Simulation summary

At the r2SCAN level, gold replacing silver in tetragonal intermetallic Hf$_3$Mn$_2$Ag [P4/mmm, No. 123] (1 in 4) shows a substitutional energy of -1.06 eV.
At the r2SCAN level, the (010) surface of LiSrAs [Pnma] (4.5 Å film) shows an ionization energy of 3.05 eV.
At the HSE06 level, a (001) slab of orthorhombic barium iridium arsenide (BaIrAs$_2$) [Cmcm, No. 63] (6.8 Å film) shows a work function φ of 3.33 eV.
At the r2SCAN level, In substituting for Al in Pt4Pd3Al [C2/m] (1 in 4) shows a substitutional energy of 1.25 eV.
According to EV93, triclinic Al$_2$Au$_2$STe$_3$ [P1, No. 1] has a harmonic average of the effective mass of holes over crystal directions of 1.019 m_0.
At the r2SCAN+SOC level, calcium replacing strontium in orthorhombic intermetallic SrAuAg [Pnma, No. 62] (1 in 8) shows a D(E) averaged from about 0.4 eV below to about 0.4 eV above E$_F$ of 0.328 states/eV per atom.
At the rVV10 level, Ge substituting for Sn (next to 4 Sn) in SiSn [I-4m2] (20% Ge) shows a D(E) averaged from about 0.4 eV below to about 0.4 eV above E$_F$ of 0.058 states/eV per atom.
According to r2SCAN+rVV10, ZrTi5C6 [P-3m1] has a D(E) averaged from about 0.4 eV below to about 0.4 eV above E$_F$ of 0.142 states/eV per atom.
At the PBEsol level, scandium replacing titanium in tetragonal intermetallic ZrTiPd [I4mm, No. 107] (1 in 9) shows a D(E) averaged from about 0.4 eV below to about 0.4 eV above E$_F$ of 0.814 states/eV per atom.
According to HSE06, the (110) surface of Ni5As [C2/m] (4.1 Å film) has a D(E) averaged from about 0.2 eV below to about 0.2 eV above E$_F$ of 0.544 states/eV per atom.
At the r2SCAN level, a (010) slab of monoclinic calcium lanthanum copper telluride (CaLaCuTe$_3$) [P2$_1$/m, No. 11] (6.4 Å film) shows an ionization energy of 4.15 eV.
At the r2SCAN level, molybdenum replacing palladium in tetragonal intermetallic TaPd [P4/nmm, No. 129] (1 in 16) shows a D(E) averaged from about 0.4 eV below to about 0.4 eV above E$_F$ of 0.548 states/eV per atom.